β-Si3N4(0001) with surface densities of 6.0 nm⁻² for NH2 and 6.0 nm⁻² for NH, band of the bend of NH bonded to two Si (the lower in wavenumber of 2 such; one mode per cell) at the reacting site after the step N-H* + SiHCl3 → N-SiHCl2* + HCl, simulation cell of 1.5 nm² | rev-vdW-DF2 (remark: such values missed their lab check in r2SCAN+rVV10; the product may have lower forms) | harmonic normal-mode frequency 919 cm⁻¹
α-cristobalite SiO2(101) with 4.9 single silanols per nm², band of the symmetric C-H stretch of CH3 bonded to N (mixed with the C-H stretch of CH3 bonded to N; 6 modes per cell) at the reacting site after the step Hf-O-H* + Hf(NMe2)4 → Hf-O-Hf(NMe2)3* + HNMe2 (earlier: HfCl4 binds at O-H and loses Cl as HCl, then H2O replaces the grafted group's Cl with OH, releasing HCl (three times)), 1.6 nm² cell | r2SCAN+rVV10 (remark: such values missed their lab check in r2SCAN+rVV10; the product may have lower forms) | harmonic freq. (intensity-weighted avg.) 2936 cm⁻¹ | anharmonic wavenumber estimated from a Morse potential 2806 cm⁻¹ | harmonic vibrational frequency upon H-to-D isotopic substitution 2110 cm⁻¹
hydroxylated (001)-oriented monoclinic HfO2 surface with 7.6 × 10¹⁴ bridging OH/cm², band of the Hf-Cl stretch of Cl bonded to Hf (the lower in wavenumber of 2 such; one mode per cell) at the reacting site before the step O-H* + O-HfCl3* → (O)2HfCl2* + HCl (earlier: HfCl4 binds at O-H and loses Cl as HCl; one surface proton had also moved), simulation cell of 1.1 nm² | rev-vdW-DF2 (remark: such values missed their lab check in r2SCAN+rVV10; less sure, as it couples to atoms that were held) | harmonic normal-mode frequency 305 cm⁻¹
pristine Mo(110), band of the wag of CH2 bonded to C and Ru (the lower in wavenumber of 2 such; one mode per cell) at the reacting site after the step Ru(dmbd)(CO)3 → Ru(dmbd)(CO)2* + CO* (dmbd = 2,3-dimethylbutadiene), simulation cell of 1.1 nm² | PBEsol (remark: such values missed their lab check in r2SCAN+rVV10; the product may have lower forms) | harmonic normal-mode frequency 867 cm⁻¹
3C-carborundum, Si_i, 3C polytype, charge 0, C2v symmetry, local vibrational mode: the highest of 4, mainly a stretch of C-Si | RPBE at r2SCAN's lattice (remark: may lie within the host's longitudinal optical band) | mode frequency (harmonic) 1006 cm⁻¹
bare Ru(0001), band of the bend of SiH bonded to three Ru (mixed with the antisymmetric stretch of H bonded to Ru and Si; symmetric stretch of H bonded to Ru and Si; the higher in wavenumber of 2 such; one mode per cell) at the reacting site before the step SiH3* → SiH2* + H* (earlier: SiH4 dissociates at its bond to H), 1.0 nm² cell | PBEsol (remark: such values missed their lab check in r2SCAN+rVV10; other bonds also changed, which the equation doesn't show) | harmonic normal-mode frequency 689 cm⁻¹
indium gallium zinc oxide (InGaZnO4) (No. 10), N_O-Vac_In, Ga and Zn ordered in rows, charge +1, C1 symmetry, local vibrational mode: the 2nd highest of 3 found about its light atoms, an asymmetric O-N-O stretch | r2SCAN (remark: its lab check passed, but had no case like this; the defect has a further local mode, which wasn't calculated) | mode frequency (harmonic) 811 cm⁻¹ | harmonic vibrational frequency with the defect's ¹⁴N replaced by ¹⁵N 796 cm⁻¹
Si(100)-(2×1), with one H on each dimer atom, band of the skeletal bend at Si bonded to B and three Si (mixed with the torsion of BH2 bonded to B; motion of the slab's own bonds; one mode per cell) at the reacting site after the step Si-H* + B2H6 → Si-B2H5* + H2, 1.2 nm² cell | r2SCAN+rVV10 (remark: the product may have lower forms) | harmonic normal-mode frequency 461 cm⁻¹ | harmonic vibrational frequency upon H-to-D isotopic substitution 397 cm⁻¹
wurtzite AlN (P63mc), B on Al's site next to interstitial N, charge +3, Cs symmetry, local vibrational mode: the highest of 5, shared by the defect's N and B | RPBE at r2SCAN's lattice (remark: the structure may be metastable in r2SCAN) | mode frequency (harmonic) 1328 cm⁻¹
wurtzite GaN (P63mc), In on Ga's site next to Li on Ga's site, charge -2, Cs symmetry, local vibrational mode: the 2nd highest of 9, mostly of atoms other than the defect's Li | r2SCAN (remark: may lie within the host's longitudinal optical band) | mode frequency (harmonic) 759 cm⁻¹